First-principles data

Q: What does HISS give for the oxygen vacancy near the interface between HfO2 and In-terminated InP(001) (3.3 Å into the amorphous HfO2 from interface 1, the upper cation-terminated (001) face of InP against HfO2, at a site bonded to 4 Hf) (remark: one site in one model; one charge is only metastable; not converged with the cell's size; a lower structure may be missing; the same calculation in HSE06 missed its lab check)?
A: The trap energy ET − EV for the +2/+1 transition, with respect to the InP valence band is 5.05 eV and the trap energy ET − EV for the +2/0 transition, with respect to the InP valence band is 3.63 eV.